DFT results

Task: estimate the r²SCAN+D3(BJ) result for an antimony substitutional on bismuth (next to 6 Te) in Bi3STe2 [P-3m1] (1 in 18).
Answer: calculated E_gap (HOMO-LUMO) 0.016 eV

Task: estimate the HISS+SOC result for an indium substitutional on thallium in AgCl6Li2Tl [R3] (1 in 4).
Answer: calculated E_gap (HOMO-LUMO) 3.383 eV

Task: estimate the LDA result for a neutral Hg interstitial in Hg3ZnTe4 [Amm2] (32-atom cell).
Answer: calculated E_gap (HOMO-LUMO) 0.000 eV

Task: estimate the optPBE-vdW result for Sn substituting for In in TlSe-type InGaTe2 [I4/mcm] (1 in 8).
Answer: calculated E_gap (HOMO-LUMO) 0.000 eV

Task: estimate the GGA-PBEsol result for a neutral In vacancy (next to 1 N) in In4NP3 [Pmm2] (32-atom cell).
Answer: calculated E_gap (HOMO-LUMO) 0.000 eV

Q: What does LDA give for rock-salt SnTe (remark: doubtful: the k-points may have missed a band edge, or a crossing of bands)?
A: The calculated E_gap (HOMO-LUMO) is 0.118 eV.

Task: estimate the HSE result for a titanium substitutional on tantalum in ordered Ta0.25Nb0.75P [P1] (1 in 4).
Answer: calculated E_gap (HOMO-LUMO) 0.000 eV

Task: estimate the vdW-DF3-opt2 result for a neutral selenium-on-tellurium antisite defect in a sheet of BiCuSeTe (32-atom cell).
Answer: calculated E_gap (HOMO-LUMO) 0.104 eV

Q: What does GGA-PBEsol give for an antimony substitutional on tellurium in ordered InTe0.25S0.75 [Pm] (1 in 4)?
A: The calculated E_gap (HOMO-LUMO) is 0.000 eV and the calculated largest gap near EF is 0.685 eV.

Q: What does r²SCAN+rVV10 give for the neutral iron vacancy in Cl4Fe [Cmmm] (40-atom cell)?
A: The calculated E_gap (HOMO-LUMO) is 0.068 eV.

Q: What does GGA-PBEsol give for a sulfur substitutional on selenium in a sheet of Se2Ta (1 in 24)?
A: The calculated E_gap (HOMO-LUMO) is 0.000 eV.

Task: estimate the HSE result for an oxygen substitutional on fluorine (site 2 of 6) in a sheet of Bi2F12Zn (2.78% O).
Answer: calculated E_gap (HOMO-LUMO) 3.883 eV, net spin magnetization integrated over the cell 1 Bohr magnetons and largest single-site spin moment (m_max) 0.919 Bohr magnetons

Q: What does GGA-PBEsol give for the neutral indium vacancy in AgHg2InSe4 [I-42m] (32-atom cell)?
A: The calculated E_gap (HOMO-LUMO) is 0.000 eV.

Task: estimate the DD-RSH-CAM result for a neutral manganese interstitial in H5K3Mn [I4/mcm] (36-atom cell) (remark: not the ground state).
Answer: calculated E_gap (HOMO-LUMO) 1.949 eV, net spin magnetization integrated over the cell 21 Bohr magnetons and largest single-site spin moment (m_max) 3.957 Bohr magnetons

Task: estimate the HISS result for the neutral oxygen vacancy (site 5 of 6) in O6Sc2VZn [P1] (30-atom cell).
Answer: calculated E_gap (HOMO-LUMO) 2.833 eV, net spin magnetization integrated over the cell 5 Bohr magnetons and largest single-site spin moment (m_max) 1.610 Bohr magnetons

Q: What does r²SCAN give for P substituting for Te (site 1 of 5) in Cd6STe5 [P3m1] (1 in 15)?
A: The calculated E_gap (HOMO-LUMO) is 0.000 eV.